Crystal & Space group & Theory & Result \\
\hline
Co1 Ni2 V1 & P4/mmm, no. 123 & DFT (r2SCAN) & ε2^inter(0.5 eV) 54; ε2^inter(0.75 eV) 48; ε2^inter(1 eV) 51; ε2^inter(1.25 eV) 57; ε2^inter(1.5 eV) 48; ε2^inter(2 eV) 42 \\
Sr2CuAsN & P21/m & DFT (r2SCAN) & ε2^inter(3 eV) 5.3; ε2^inter(5 eV) 5.5 \\
Ga5 Pd3 Y2 & Ibam, no. 72 & DFT (r2SCAN) & ε2^inter(3 eV) 12; ε2^inter(5 eV) 7.6 \\
Ga4 Ge2 Sr3 & C2/m, no. 12 & DFT (r2SCAN) & ε2^inter(0.5 eV) 17; ε2^inter(0.75 eV) 14; ε2^inter(1 eV) 14; ε2^inter(1.25 eV) 10; ε2^inter(1.5 eV) 8.9; ε2^inter(2 eV) 16 \\
HfZr2TiN & P4/mmm & DFT (r2SCAN) & ε2^inter(0.5 eV) 60; ε2^inter(0.75 eV) 36; ε2^inter(1 eV) 25; ε2^inter(1.25 eV) 22; ε2^inter(1.5 eV) 22; ε2^inter(2 eV) 20 \\
Ca2 Ni3 Rh1 Si4 & P4̄m2, no. 115 & DFT (r2SCAN) & ε2^inter(3 eV) 9.8; ε2^inter(5 eV) 6.7 \\
Ga4 Pt3 Y2 Zn1 & P4̄m2, no. 115 & DFT (r2SCAN) & ε2^inter(0.5 eV) 91; ε2^inter(0.75 eV) 46; ε2^inter(1 eV) 33; ε2^inter(1.25 eV) 24; ε2^inter(1.5 eV) 19; ε2^inter(2 eV) 12 \\
CaGa & I4/mmm & DFT (r2SCAN) & ε2^inter(3 eV) 7.5; ε2^inter(5 eV) 6.2 \\
Al5 Zr1 & Cmmm, no. 65 & DFT (r2SCAN) & ε2^inter(3 eV) 22; ε2^inter(5 eV) 9.2 \\
B4 Ni1 Y1 & Cmmm, no. 65 & DFT (r2SCAN) & ε2^inter(0.5 eV) 45; ε2^inter(0.75 eV) 27; ε2^inter(1 eV) 20; ε2^inter(1.25 eV) 15; ε2^inter(1.5 eV) 11; ε2^inter(2 eV) 12 \\
C2 Ge1 Sc4 Si1 & P6̄m2, no. 187 & DFT (r2SCAN) & ε2^inter(0.5 eV) 0.51; ε2^inter(0.75 eV) 0.23; ε2^inter(1 eV) 1.6; ε2^inter(1.25 eV) 9.5; ε2^inter(1.5 eV) 25; ε2^inter(2 eV) 16 \\
In2Ga6Al & Cmmm & DFT (r2SCAN) & ε2^inter(0.5 eV) 150; ε2^inter(0.75 eV) 100; ε2^inter(1 eV) 87; ε2^inter(1.25 eV) 76; ε2^inter(1.5 eV) 56; ε2^inter(2 eV) 28 \\
Cu2 Pt1 Sc1 & Pmmn, no. 59 & DFT (r2SCAN) & ε2^inter(3 eV) 16; ε2^inter(5 eV) 12 \\
Ga3 Ru4 Sn1 & P4/mmm, no. 123 & DFT (r2SCAN) & ε2^inter(3 eV) 11; ε2^inter(5 eV) 5.4 \\
La3 N6 Ta1 Zr2 & C2/m, no. 12 & DFT (r2SCAN) & ε2^inter(3 eV) 3.0; ε2^inter(5 eV) 6.0 \\
BaNi4As2 & Cmmm & DFT (r2SCAN) & ε2^inter(3 eV) 7.5; ε2^inter(5 eV) 6.6 \\
B3 V1 Zr1 & Cmcm, no. 63 & DFT (r2SCAN) & ε2^inter(3 eV) 16; ε2^inter(5 eV) 10 \\
Co4 Ru1 Zr5 & P4/mmm, no. 123 & DFT (r2SCAN) & ε2^inter(0.5 eV) 40; ε2^inter(0.75 eV) 30; ε2^inter(1 eV) 17; ε2^inter(1.25 eV) 15; ε2^inter(1.5 eV) 17; ε2^inter(2 eV) 17 \\
La2Pt4AlSi3 & P-4m2 & DFT (r2SCAN) & ε2^inter(3 eV) 9.3; ε2^inter(5 eV) 9.0 \\
Ge1 Nb1 Ti1 & I4/mmm, no. 139 & DFT (r2SCAN) & ε2^inter(3 eV) 14; ε2^inter(5 eV) 9.8 \\
Ag5 Mg3 & Cmmm, no. 65 & DFT (r2SCAN) & ε2^inter(0.5 eV) 55; ε2^inter(0.75 eV) 15; ε2^inter(1 eV) 5.9; ε2^inter(1.25 eV) 3.5; ε2^inter(1.5 eV) 3.0; ε2^inter(2 eV) 5.5 \\
Ge6 Mn6 Zr1 & P6/mmm, no. 191 & DFT (r2SCAN) & ε2^inter(3 eV) 17; ε2^inter(5 eV) 13 \\
Ba2Zn4InAl3 & P-4m2 & DFT (r2SCAN) & ε2^inter(0.5 eV) 32; ε2^inter(0.75 eV) 25; ε2^inter(1 eV) 18; ε2^inter(1.25 eV) 21; ε2^inter(1.5 eV) 16; ε2^inter(2 eV) 19 \\
Nb1 Pt1 Ru1 Ta1 & Pmmm, no. 47 & DFT (r2SCAN) & ε2^inter(0.5 eV) 69; ε2^inter(0.75 eV) 30; ε2^inter(1 eV) 16; ε2^inter(1.25 eV) 13; ε2^inter(1.5 eV) 17; ε2^inter(2 eV) 27 \\
As4 La1 Pd6 & P6̄m2, no. 187 & DFT (r2SCAN) & ε2^inter(3 eV) 12; ε2^inter(5 eV) 7.7 \\
Ga2 Pt9 Sb1 & P4/mmm, no. 123 & DFT (r2SCAN) & ε2^inter(3 eV) 23; ε2^inter(5 eV) 8.8 \\
In4GaBi2 & Cmmm & r2SCAN+rVV10 & ε2^inter(0.5 eV) 141; ε2^inter(0.75 eV) 64; ε2^inter(1 eV) 52; ε2^inter(1.25 eV) 46; ε2^inter(1.5 eV) 34; ε2^inter(2 eV) 20 \\
Ga3 Mg3 Pd2 & Cmcm, no. 63 & DFT (r2SCAN) & ε2^inter(3 eV) 9.6; ε2^inter(5 eV) 4.3 \\
Au2 Zn7 & P3̄m1, no. 164 & DFT (r2SCAN) & ε2^inter(3 eV) 14; ε2^inter(5 eV) 2.2 \\
Au1 Ge1 La1 Zn2 & Imm2, no. 44 & DFT (r2SCAN) & ε2^inter(3 eV) 13; ε2^inter(5 eV) 8.4 \\
Nb5 Sb2 Zn1 & I4/mcm, no. 140 & DFT (r2SCAN) & ε2^inter(3 eV) 15; ε2^inter(5 eV) 9.9 \\
Heusler Cu₂ZrIn & - & DFT (r2SCAN) & ε2^inter(3 eV) 12; ε2^inter(5 eV) 17 \\